First-principles data

Q: What does RPBE//rev-vdW-DF2 give for the reaction CH3NCH* → CH3NC* + H* on Al-terminated RuAl(100)?
A: The activation barrier from the adsorbed reactant is 1.23 eV.

Q: What does optB88-vdW//rev-vdW-DF2 give for the reaction CCHCHCHCHC* → CCHCHCHCC* + H* on Ir(111) (remark: the same calculation in rev-vdW-DF2 missed its lab check)?
A: The activation barrier from the adsorbed reactant is 1.50 eV.

Task: estimate the optB88-vdW//rev-vdW-DF2 result for SiCl₂F_ad → SiClF_ad + Cl_ad on PtSi (011) (Si-terminated, axes b < a < c) (remark: the same calculation in rev-vdW-DF2 missed its lab check).
Answer: activation barrier from the adsorbed reactant 0.38 eV

Q: What does RPBE//rev-vdW-DF2 give for the reaction Ti(N(CH3)2)(Cp)* → Ti(N(CH3)2)* + (Cp)* on Si-terminated C49-TiSi2(021) (axes a < c < b)?
A: The activation barrier from the adsorbed reactant is 1.19 eV.